DFT results

PET-MAD-S 1.6 (machine-learned potential) run on LuIn₂Si (space group P4/mmm, no. 123) finished: bulk modulus = 67 GPa
DFT (LDA) run on Ba₂ZrTiO₆ (space group P4/mmm, no. 123), -2% uniaxial strain along [110] finished: energy relative to the unstrained cell = 4.798 meV/atom, uniaxial stress, positive in tension = -5.584 GPa
DFT (r2SCAN) run on InGaSb2 (space group P3m1) (remark: without LO-TO splitting) finished: highest zone-center phonon frequency = 206 cm-1
DFT-PBEsol run on InSbSTe₂, ultrathin sheet finished: formation energy = -0.17 eV/atom
DFT-PBE run on Y₂In₃BN₆ (space group Cm, no. 8) finished: volume = 14.9 Å³/atom
WC run on spinel CdCr₂Se₄ (space group Fd3̄m, no. 227), +2% uniaxial strain along [111] finished: largest spin moment on one atom = 2.923 μB
DFT (r2SCAN) run on HgCdSeTe (space group Pm) finished: computed band gap = 0.00 eV
DFT-PBE run on cubic Ag₂O, -2.4% biaxial strain in the (001) plane finished: energy relative to the unstrained cell = 0.779 meV/atom, mean in-plane stress, positive in tension = -0.290 GPa
DFT-PBEsol run on LiPbAlBi₂ (space group Pmmm, no. 47), +3.6% biaxial strain in the (001) plane, other dimensions held finished: computed band gap = 0.00 eV
revPBE run on Au₂TiMoO₆ (space group P4/mmm, no. 123) (remark: doubtful: it includes the strain energy of another functional's geometry) finished: formation energy = -1.20 eV/atom
GFN1-xTB (tight binding) run on NbWS₂Se₂ (space group P6̄m2, no. 187), +3% biaxial strain in the (0001) plane finished: volume = 18.2 Å³/atom
DFT (LDA) run on Ge₅Si (space group Imm2, no. 44), +1.5% biaxial strain in the (001) plane, other dimensions held finished: lowest optical phonon at the zone centre (negative if imaginary) = 83.88 cm⁻¹